PBE0-D3(BJ)/SMD//B3LYP-D4 run on Ge-O bond breaking in the cluster Ge(GeH₃)₂(OH)-OGeH₃, modelling the native oxide of germanium, by HF in aqueous solution, 3 additional explicit water molecules, 1 M etchant, associative mechanism (remark: this method missed its lab check; the change with temperature is unreliable) finished: lg(k/s⁻¹) per bond from Eyring theory at 80 °C and c(etchant) = 1 mol/L = 3.5